Calculated properties

GaIr2Ta (Fm-3m) by r2SCAN meta-GGA → theoretical band gap 0.00 eV
C4MgOSi4 (R3m) by an optimally tuned hybrid → theoretical band gap 3.48 eV
aluminum oxyfluoride (AlOF) (Pmn2_1) by HSE06 hybrid DFT → theoretical band gap 6.47 eV
BiNaTe2 (R-3m) by HSE06 with spin-orbit coupling → theoretical band gap 0.75 eV
BHS (R3m) by HSE06 hybrid DFT → theoretical band gap 4.90 eV
LaY7O12 (C2/c) by HSE06 hybrid DFT → theoretical band gap 5.60 eV
Al6Ba16CuS40Sb8Ta (Cm) by HSEsol → theoretical band gap 1.65 eV
FeIn31O48 (R-3) by HSE06 hybrid DFT → theoretical band gap 2.45 eV
ZnSi7P2 (I-4m2) by HSE06 hybrid DFT → theoretical band gap 0.85 eV
Sr29La2O32 (Cmmm) by r2SCAN meta-GGA → theoretical band gap 3.54 eV
Ca15NiO16 (Immm) by r2SCAN0 → theoretical band gap 6.58 eV
lead(II) oxide (PbO) (I4/mmm) by HSE06 hybrid DFT → theoretical band gap 2.65 eV; vs experimental value: PbO (litharge (α, tetragonal), P4/nmm): band gap 1.9 eV
Au4Cu4Ni11Pt20Zn3 (C2/m) by r2SCAN meta-GGA → theoretical band gap 0.00 eV
CsMgBi (P4/nmm) by r2SCAN meta-GGA → theoretical band gap 0.99 eV
Br3Cd2Li3MgTe3 (Pmn2_1) by evGW0 → theoretical band gap 2.79 eV
sodium tungstate (Na2WO4) (C2/c) by r2SCAN meta-GGA → theoretical band gap 5.07 eV